Computed values

Fe₂Pt in Fd3̄m, neutral iron antisite on the platinum site, 24-atom cell by optB88-vdW -> density of states within about 0.4 eV of the Fermi energy 0.946 states/eV per atom, spin polarisation near the Fermi level -8.08 %, net μ_spin per cell 42.25 μ_B, largest atomic spin magnetic moment 2.815 μ_B
Hf₂CrSi₂ in P4/mbm, copper substituting for chromium, 1 in 6 by DFT-PBEsol -> density of states within about 0.4 eV of the Fermi energy 0.523 states/eV per atom
Fe₇InCN in F4̄3m by DFT-PBEsol -> density of states within about 0.4 eV of the Fermi energy 1.124 states/eV per atom, spin polarisation near the Fermi level -27.37 %, Hill shear modulus 98.10 GPa, VRH-averaged elastic modulus E 259.3 GPa, maximum zone-centre vibrational frequency of the computational cell 720.3 cm⁻¹, largest atomic spin magnetic moment 3.090 μ_B
AgCuIn4 in Fmmm, neutral In vacancy (site 2 of 2), 24-atom cell by AM05 -> density of states within about 0.4 eV of the Fermi energy 0.388 states/eV per atom
TiNb₂Si₂ in P4/mbm, indium substituting for silicon, 1 in 12 by rev-vdW-DF2 -> density of states within about 0.4 eV of the Fermi energy 0.388 states/eV per atom
ScIr3B2 in P6/mmm, Mg substituting for Sc, 16.7% Mg by DFT-r2SCAN (remark: doubtful: the cell's symmetry or starting geometry may have kept it from a lower structure) -> density of states within about 0.4 eV of the Fermi energy 0.262 states/eV per atom
TaPd in P4/nmm, Be substituting for Pd, 1 in 16 by r²SCAN+SOC -> density of states within about 0.4 eV of the Fermi energy 0.592 states/eV per atom
Nb₃Ru in Fm3̄m by rev-vdW-DF2 (remark: doubtful: the k-mesh, or the interpolation on it, may be too coarse) -> density of states within about 0.4 eV of the Fermi energy 0.619 states/eV per atom
In₃Ga₃PSb₅ in Pmm2, neutral gallium antisite on the antimony site (site 2 of 3), 24-atom cell by TASK -> density of states within about 0.4 eV of the Fermi energy 0.232 states/eV per atom
Y₈P₃Se₄S in R3̄m, neutral native phosphorus interstitial, 32-atom cell by vdW-DF-C09 -> density of states within about 0.4 eV of the Fermi energy 0.269 states/eV per atom
YGa₆ in P4/nbm, neutral yttrium antisite on the gallium site (5-fold site), 28-atom cell by vdW-DF3-opt1 -> density of states within about 0.4 eV of the Fermi energy 0.337 states/eV per atom
Ta₇W₅ in Cmmm by BLYP -> density of states within about 0.4 eV of the Fermi energy 0.819 states/eV per atom